DFT results

r²SCAN predicts that a substitutional H on an O site in amorphous indium tungsten oxide (In/W = 5/1) (q = -1, H–In = 1.90 Å, H–W = 1.96 Å, nearest O at 2.46 Å from H) (remark: a learned potential made the glass; this method's wavenumbers just missed their lab check) has a highest harmonic wavenumber of H of 1396 cm-1 and a Bader charge of H of -0.48 e.
r²SCAN gives H_i in a-In-Ge-O (In:Ge = 5:1) (defect charge -1, Ge–H bond of 1.52 Å, H to nearest O 2.24 Å) (remark: a learned potential made the glass; this method's wavenumbers just missed their lab check) a highest harmonic wavenumber of H of 2186 cm-1 and a Bader charge of H of -0.36 e.
r²SCAN gives a substitutional H on an O site in amorphous indium lanthanum oxide (In/La = 5/1) (defect charge +1, H bridging two In at 1.88 and 1.89 Å, H to nearest O 2.63 Å) (remark: a learned potential made the glass; this method's wavenumbers just missed their lab check) a highest harmonic wavenumber of H of 1527 cm-1 and a Bader charge of H of -0.46 e.
r²SCAN predicts that substitutional hydrogen on an oxygen site, H_O, in amorphous indium aluminum zinc oxide (In:Al:Zn = 3:1:2) (defect charge -1, H bridging two In at 1.80 and 2.38 Å, H to nearest O 2.60 Å) (remark: a learned potential made the glass; this method's wavenumbers just missed their lab check) has a highest harmonic wavenumber of H of 1496 cm-1 and a Bader charge of H of -0.47 e.
r²SCAN gives interstitial hydrogen in amorphous indium tin zinc oxide (In:Sn:Zn = 1:1:1) (q = -1, H–Sn = 1.84 Å, H–In = 2.28 Å, nearest O at 2.45 Å from H) (remark: a learned potential made the glass; this method's wavenumbers just missed their lab check) a highest harmonic wavenumber of H of 1405 cm-1 and a Bader charge of H of -0.42 e.
r²SCAN predicts that a substitutional H on an O site in amorphous indium tin oxide (In/Sn = 5/1) (q = +1, H–In = 1.88 Å, H–Sn = 1.98 Å, nearest O at 2.46 Å from H) (remark: a learned potential made the glass; this method's wavenumbers just missed their lab check) has a highest harmonic wavenumber of H of 1406 cm-1 and a Bader charge of H of -0.48 e.
r²SCAN predicts that interstitial hydrogen in amorphous indium tin zinc oxide (In:Sn:Zn = 4:1:1) (defect charge -1, H bridging two In at 1.77 and 1.79 Å, H to nearest O 2.26 Å) (remark: a learned potential made the glass; this method's wavenumbers just missed their lab check) has a highest harmonic wavenumber of H of 2046 cm-1 and a Bader charge of H of -0.43 e.
r²SCAN predicts that interstitial H in non-crystalline SnO$_{2}$ (defect charge -1, Sn–H bond of 1.72 Å, H to nearest O 2.32 Å) (remark: a learned potential made the glass; this method's wavenumbers just missed their lab check) has a highest harmonic wavenumber of H of 1858 cm-1 and a Bader charge of H of -0.32 e.
r²SCAN predicts that H_i in a-In-Ti-O (In:Ti = 5:1) (defect charge -1, H bridging two In at 1.84 and 1.88 Å, H to nearest O 2.60 Å) (remark: a learned potential made the glass; this method's wavenumbers just missed their lab check) has a highest harmonic wavenumber of H of 1779 cm-1 and a Bader charge of H of -0.45 e.
r²SCAN predicts that interstitial H in amorphous In-W oxide (In:W = 14:1) (charge -1, with H bonded to In at 1.80 Å, In at 2.07 Å, and 2.20 Å from the nearest O) (remark: a learned potential made the glass; this method's wavenumbers just missed their lab check) has a highest harmonic wavenumber of H of 1539 cm-1 and a Bader charge of H of -0.38 e.